According to transition-state theory on HSE06-D3(BJ)//r2SCAN+rVV10, the ligand transfer F* + SiCl4 → Cl* + SiFCl3, which hands Cl to the added Zr atom (originally bonded to 6 F; already with 2 Cl in place of as many F) on β-ZrF4(100) with one added ZrF4 unit (cell area 1.54 nm²) (remark: r2SCAN+rVV10 missed its lab check on barriers; the products lie above the transition state) has a log10 of the rate per vacant site in s⁻¹ for barrier crossing from the gas phase, 1 Torr and 150 °C of -3.2, a log10 of the rate per vacant site in s⁻¹ for barrier crossing from the gas phase, 1 Torr and 250 °C of -2.5, a log10 of the rate per vacant site in s⁻¹ for barrier crossing from the gas phase, 1 Torr and 350 °C of -2.1, a base-10 logarithm of the forward rate constant in s⁻¹ at 150 °C, with the adsorbed state as the initial state of 2.0, a base-10 logarithm of the forward rate constant in s⁻¹ at 250 °C, with the adsorbed state as the initial state of 3.8 and a base-10 logarithm of the forward rate constant in s⁻¹ at 350 °C, with the adsorbed state as the initial state of 5.1.

According to PBEsol on HSE06 geometries, B on Ga's site next to a vacancy of Ga in zinc-blende GaAs (F-43m) (charge 0, spin 3/2, about Cs symmetry, nucleus: As with 1 B at 2.16 Å and 3 Ga at 2.49 Å, 3.47 Å from the atom with the most spin) (remark: the ground state is unsure; not a gapped ground state in this method; the isotropic part lacks core polarization; in a test radical the isotropic part was over 25% off the all-electron value) has a ⁷⁵As isotropic hyperfine coupling constant a_iso of 22.6 MHz and a b(⁷⁵As) (anisotropic hf term, A∥ = a + 2b) of 4.73 MHz.

At the ωB97M-V//r2SCAN+rVV10 level, the etch step *AlCl2 + Cl2(g) → *AlCl2-Cl + Cl (on 1 Al and 1 N), where Cl is shared with Al (Cl2 splitting its Cl-Cl bond; once the site has reacted with 2 Cl2) on clean AlN(10-10) surface (cell area 0.93 nm²) (remark: not checked against measurements; a barrierless path may exist; a higher saddle may lie on the way; a lower path may exist; other bonds change too; the product is barely a minimum; the product isn't quite the equation's; the saddle covers only a later part of the step; the saddle covers only part of the step) shows an energy barrier for the back reaction of 0.00 eV.

At the HISS + one-dimensional multiphonon theory with HSE06 coupling level, the v(O)-Mg(Al) complex in alpha-aluminum oxide (μ_tot(q = +1) = 0 μB, μ_tot(q = 0) = 1 μB) (remark: other routes probably dominate; such values missed their lab check badly, and real capture can be far faster) shows an electron capture cross-section σ_n at room temperature via direct multiphonon emission, defect charge q = +1 before capture of 2.2e-24 cm².

At the HSE06+D3(BJ)//r2SCAN+rVV10 level, W_2 cluster on the buckled-dimer p(2×2) reconstruction of clean Si0.5Ge0.5(100) (putative global minimum, including any reaction with the surface) (remark: the same calculation in r2SCAN+rVV10 missed its lab check; it reacts with the surface, and a lower structure may well be missing) shows a binding energy per atom relative to free atoms (positive = bound) of 5.80 eV.

At the harmonic transition-state theory on optB88-vdW//rev-vdW-DF2 level, the decomposition of AlH(CH3)2* to AlH(CH3)* + CH3* on Cp-covered Al/Ni-terminated NiAl(110) at 2.4 Cp/nm² (A = 1.64 nm²) (remark: the same calculation in rev-vdW-DF2 missed its lab check on clean surfaces' barriers; the layer rearranges into a higher form than its reference, and a lower one may exist; the search may have missed a lower arrangement of the layer) shows a 200 °C forward rate constant, log10(k/s⁻¹) of 5.7, a 300 °C forward rate constant, log10(k/s⁻¹) of 7.0 and a 400 °C forward rate constant, log10(k/s⁻¹) of 7.8.

At the r2SCAN+rVV10 level, the band of the antisymmetric Hf-O stretch of OH bonded to two Hf (4 modes per cell) on amine-functionalized monoclinic HfO2(001) (3.8 bridging NH2 per nm², 3.8 bridging OH per nm²) (simulation cell of 1.1 nm²) (remark: less sure, as it couples to atoms that were held) shows a fraction of the band's vibrational character from the assigned motion of 79 %.

According to PBEsol ΔSCF on r2SCAN geometries, a Zr atom (bonded to 6 O at 2.07 to 2.53 Å and 1 H at 2.31 Å; bonded to the added H; 2.5 Å into the orthorhombic Hf0.5Zr0.5O2 from the electrode's outer plane that the polarization points away from) at interstitial H (1.5 Å into the orthorhombic Hf0.5Zr0.5O2 from the electrode's outer plane that the polarization points away from) in a stack of orthorhombic Hf0.5Zr0.5O2 MIM structure with W(001) electrodes (remark: atoms' shifts narrowly missed their lab check; one small model of the interface; without the defect, a final state screened by an electron from the metal, up to 1 eV under the poorly screened one; a final state screened by an electron from the metal, up to 1 eV under the poorly screened one) has a Zr 3d core-level shift relative to the same atom in the defect-free structure of 0.21 eV, a contribution of initial-state effects to the zirconium 3d XPS shift compared with the same atom without the defect of 0.12 eV and a screening part of the defect-induced Zr 3d core-level shift (same atom, with vs. without the defect) of 0.09 eV.

At the r2SCAN+rVV10 level, the K(i) defect in zinc telluride (ZnTe) shows a Bader charge of the K atom in charge state +1 of 0.66 e.

According to HSE, Ba/Ta co-substituted Pca2₁ ZrO2 (Ba on 6.25% of cation sites, Ta on 12.5% of cation sites) (0 GPa, Zr26Ta4Ba2O64 quasirandom supercell, single configuration) (remark: not checked against measurements) has a computed band gap (counting any defect levels) of 4.73 eV.

According to GGA-PBEsol, diffusion of Pt along the fcc Rh Σ5 (310)[001] symmetric tilt GB (remark: the same calculation in r2SCAN missed its lab check) has an activation energy for diffusion along [1-30] (including any defect formation energy) of 1.78 eV.

According to HISS, interstitial H in amorphous In-Ga-Sn-O with an In:Ga:Sn atomic ratio of 4:1:1 (155-atom cell, configuration 3) (remark: a learned potential made the glass; not checked against measurements) has a (+1/-1) transition level below the conduction band minimum (most stable site for each charge state, hydride only for charge -1) of -1.04 eV and a (+1/-1) charge transition level below the conduction band minimum, between the most stable site of each charge state of -0.40 eV.